Calculated properties

[transition-state theory with Eckart tunneling on r2SCAN-D4//ωB97X-D3(BJ)] gas-phase reaction between RhCl(CO)2 and SiH3 yielding Rh(CO)2 and SiH3Cl by abstraction (remark: not checked against measurements; in ωB97M-V at 300 °C it's limited by collisions, so only an upper bound; overstated, as the saddle lies below the reactants): log10 of the bimolecular rate constant in cm³/(molecule·s) at 100 °C (high-pressure limit) = -9.4, log10 of the bimolecular rate constant in cm³/(molecule·s) at 200 °C (high-pressure limit) = -9.3, log10 of the bimolecular rate constant in cm³/(molecule·s) at 300 °C (high-pressure limit) = -9.3, log10 of the bimolecular rate constant in cm³/(molecule·s) at 400 °C (high-pressure limit) = -9.2
[HSE06-D3//r2SCAN+rVV10] BuPO3H2 adsorbed on Si(100)-(2×1), with one Cl on each dimer atom, molecularly adsorbed at 0.42 per nm² (remark: not checked against measurements; at best metastable, as a reacted form is lower in r2SCAN+rVV10; a bond of the surface opens): adsorption energy (negative if bound) = -0.88 eV
[r2SCAN+rVV10] dried amorphous SiO2, with strained, exposed Si and 1.4 free OH per nm², reaction Mo(CO)6 → MoC6O6* (in which the surface's Si-O bond parts), 1.45 nm² cell (remark: one patch of a glass that a learned potential made; the slab has a lower form): dTS(O–Si) of the bond formed in the reaction = 1.90 Å, dTS(C–O) of the bond formed in the reaction = 1.83 Å, Si–O separation at the saddle point for the bond that breaks = 1.88 Å, TS imaginary frequency (lower bound) = 315 cm-1
[harmonic transition-state theory on r2SCAN+rVV10//rev-vdW-DF2] loss of one N(CH3)2 ligand from Al(N(CH3)2)2Br* to form Al(N(CH3)2)Br* and N(CH3)2* on aluminum-terminated Al3Ti(110) (remark: the same calculation in rev-vdW-DF2 missed its lab check on barriers): log10(kf/s⁻¹) at 200 °C = 3.8, log10(kf/s⁻¹) at 300 °C = 5.5, log10(kf/s⁻¹) at 400 °C = 6.6, log10 of the reverse reaction rate per site in s⁻¹ at unit coverages and 300 °C = 4.8, log10 of the reactive sticking coefficient at 300 °C = 0.0
[r2SCAN] Rh (Fm-3m), unsupported (100) film with a thickness of 0.76 nm, made, 4-atomic-layer slab, ordered F adsorption on the top side at a coverage of 6.9 × 10¹⁴ atoms/cm², conduction along [011] at 300 K (remark: not checked against measurements; magnetic here, unlike the bulk, perhaps spuriously; functionals differ widely on its moments): ballistic conductance per unit width for a Fermi level shift of -0.2 eV = 15.8 G₀/nm, ballistic conductance per unit width for a Fermi level shift of -0.1 eV = 14.6 G₀/nm, ballistic conductance per unit width for a Fermi level shift of +0.1 eV = 11.8 G₀/nm, ballistic conductance per unit width for a Fermi level shift of +0.2 eV = 11.0 G₀/nm
[PBE0-D3(BJ)/SMD//B3LYP-D4] aqueous-phase Si–O bond-breaking reaction between HF and Si(OH)3-OH, 1 further explicit water, etchant at 1 mol/L, associative path (remark: this method missed its lab check): effective activation Gibbs energy at 25 °C (maximum rise above the lowest preceding minimum, reactants included) = 81.1 kJ mol⁻¹, decadic logarithm of the Eyring–Polanyi rate per bond in s⁻¹ at 25 °C with etchant at 1 mol dm⁻³ = -1.4
[vdW-DF2] XeF2 on a distorted clean cubic TaN(100) surface, coverage 0.65 per nm², reacted: split into Xe (on Ta) and 2 × F (on Ta), 2 Xe-F bonds opened (remark: the same calculation in r2SCAN+rVV10 missed its lab check; the clean slab has a lower form in this method; the thin slab distorts; the surface is metastable, as it has a lower form): energy of reactive adsorption from the gas phase, negative for exothermic adsorption = -8.48 eV
[ωB97M-V//ωB97X-D3(BJ)] ligand redistribution WOCl4(g) + Si2H6(g) → WH(O)Cl3(g) + SiH3SiH2Cl(g) (remark: not checked against measurements; part of the path wasn't followed, so the barrier may be higher): enthalpic barrier at 298 K from infinitely separated reactants along the singlet reaction path = 72.8 kJ mol⁻¹
[r2SCAN+rVV10] a-Si3N4 with 4.3 NH2/nm² and 4.3 NH/nm², reaction N-H* + HfCp(NMe2)3 → N-Hf(C5H5)(NMe2)2* + HNMe2 (HfCp(NMe2)3 = (cyclopentadienyl)tris(dimethylamido)hafnium) at a full inhibitor layer of 2,2,6,6-tetramethyl-3,5-heptanedione (enol) (bound by Hthd + NH2* → C11H19O2* + NH3; 1.7 per nm²), supercell area of 1.16 nm² (remark: not checked against measurements; from a constrained structure, not a true saddle; its edge-sharing tetrahedra may be unusually reactive; one patch of a glass that a learned potential made; the slab has a lower form): apparent barrier (transition state vs. separated reactants) = 6.52 eV, surface reaction barrier starting from the adsorbed state = 7.26 eV, ETS(inhibited) − ETS(uninhibited), each at its best site = 7.00 eV
[B2GP-PLYP-D3(BJ)//ωB97X-D3(BJ)] gaseous Ta(OEt), name: ethoxotantalum (remark: the singlet is spin-contaminated, so the true gap is probably about twice this; spin-contaminated): singlet–triplet splitting ΔEST (singlet minus triplet, no ZPE) = 0.24 eV
[ωB97M-V//ωB97X-D3(BJ)] gaseous Ir(CH3CH(CH3)O)F5: GS spin multiplicity = 4
[PBEsol ΔSCF on r2SCAN+rVV10 geometries] bare Al(111) surface, O atom (in Cl2MoO2; bonded to Mo, and to 3 Al of the surface; one of 2 alike) of reacted MoO2Cl2 (split into ClMo (on Al), 2 × O (on Al) and Cl (on Al)), surface concentration Γ = 0.91 nm⁻² (remark: not checked against measurements; other products may be lower): ΔBE(O 1s) vs. O bonded to Mo in MoO2Cl2(g) (adsorbate-free surface work function Φ added) = -3.00 eV
[CCSD(T)//PBE0-D3(BJ)] the gas-phase reaction SnF3(OH) → SnF2(OH) + F: bond dissociation enthalpy (BDE) at 298 K = 457.7 kJ mol⁻¹
[RPBE ΔSCF on r2SCAN+rVV10 geometries] bare (001) surface of C54-TiSi2, surface Ti atom (bonded to 4 Si, and to 2 O and Ru of the adsorbate; level with the adsorbate-free surface's top heavy atom) beside reacted RuO4 (split into O3Ru (on Si and Ti) and O (on Si and Ti)), surface concentration Γ = 0.64 nm⁻² (remark: its lab check passed, but had no case like this; the thin slab distorts; the surface is metastable, as it has a lower form; its calibration, in a metal, may not carry over; other products may be lower): BE(Ti 2p3/2) relative to the Fermi edge with single-line experimental calibration = 454.29 eV
[DD-RSH-CAM] Ta3N5 (Cmcm), Cl_i center (remark: a lower state may be missing; this method missed its lab check): maximum stable charge state = 1 e, lowest stable charge state = -1 e
[optB88-vdW//rev-vdW-DF2] breakdown of CHCCHCCH already adsorbed on molybdenum (321) into CHCCH* and CHC* (remark: the same calculation in rev-vdW-DF2 missed its lab check): ETS − EIS, with the adsorbed reactant as initial state = 0.93 eV
[ωB97M-V//PBE0-D3(BJ)] the gas-phase reaction Ga(iPr-amd)3 + H2O → Ga(OH)(iPr-amd)2 + HiPr-amd, iPr-amd: N,N'-diisopropylacetamidinato (remark: not checked against measurements; the barrier from the reactants' complex may be much higher): one-step activation enthalpy at 298 K relative to the separated reactants = 28.0 kJ mol⁻¹, one-step Gibbs activation energy at 298 K and 1 bar with respect to the free reactants = 78 kJ mol⁻¹, one-step Gibbs activation energy at 500 K and 1 bar with respect to the free reactants = 112 kJ mol⁻¹, one-step Gibbs activation energy at 700 K and 1 bar with respect to the free reactants = 146 kJ mol⁻¹
[r2SCAN-D4//PBE0-D3(BJ)] gas-phase reaction VF3 → VF2 + F: bond dissociation enthalpy (BDE) at 298 K = 521.7 kJ mol⁻¹
[r2SCAN-D4/SMD//B3LYP-D4 with no outer waters] aqueous conversion of [Cu(C6H5N3)(H2O)2]⁺ (distorted T-shaped, singlet, ligand bound by 1 ring N, protonated at ring N) to [Cu(C6H5N3)(H2O)]⁺ (linear, singlet, ligand bound by 1 ring N, protonated at ring N), balanced by liquid water; ligand, in any protonation state: benzotriazole (remark: not checked against measurements): ΔG°(25 °C) = 7.0 kJ mol⁻¹
[B3LYP-D4/C-PCM with 12 explicit outer waters] [ReO3(H3SiO4)(H2O)2] in aqueous solution, octahedral, singlet, ligand bound by 1 O, protonated at O ×3; ligand, in any protonation state: silicate: ⟨r(Re–O_lig)⟩ = 1.958 Å, average Re=O bond length = 1.725 Å, mean Re–O(water) bond distance = 2.259 Å, total number of HBs donated to the outer solvating waters = 6, number of H-bonds accepted by the solute from the outer waters = 5
[r2SCAN] amorphous InGaZnO4 (cooled at 270 K/ps), O atom (bonded to 4 In at 2.11 to 2.39 Å), defect-free, quenched sample 3 (remark: such values missed their lab check; a learned potential made the glass; the sign means little, as η is near 1): oxygen-17 quadrupolar coupling C_Q = 2.49 MHz, electric field gradient asymmetry parameter = 0.93
[r2SCAN-D4//ωB97X-D3(BJ)] Cl⁻ + SiF2Br⁺ ion-pair channel of gas-phase SiF2ClBr under electron impact (remark: not checked against measurements): thermochemical threshold Eth(0 K) = 9.70 eV
[r2SCAN + T-matrix and Boltzmann transport] 4H-SiC (P63mc), Sb_Si center, 4H structure, h site of the Si sublattice, defect charge +1, 1 × 10^20 defects per cm³, scattering by free carriers omitted (remark: this method missed its lab check on dopants that give free carriers; the defect's scattering is probably a little low): average rate of phonon scattering by defects at 2 THz from bond-stiffness changes alone = 0.013 ns⁻¹, average rate of phonon scattering by defects at 3 THz from bond-stiffness changes alone = 0.084 ns⁻¹, average rate of phonon scattering by defects at 4 THz from bond-stiffness changes alone = 0.35 ns⁻¹, average rate of phonon scattering by defects at 6 THz from bond-stiffness changes alone = 3.4 ns⁻¹, average rate of phonon scattering by defects at 8 THz from bond-stiffness changes alone = 30 ns⁻¹, average rate of phonon scattering by defects at 12 THz from bond-stiffness changes alone = 19 ns⁻¹
[rev-vdW-DF2] reaction Co(tmeda)Cl2* → CoCl2* + tmeda* on Co(0001), tmeda: tetramethylethylenediamine (remark: this method missed its lab check; a lower path, on which other bonds change too, may exist; the barrier may be far too high, as the path may not begin at the reactant's lowest pose; it probably has a faster way to split; only an estimate, as no saddle converged): energy of the activated complex relative to the reactant in the gas phase = -1.37 eV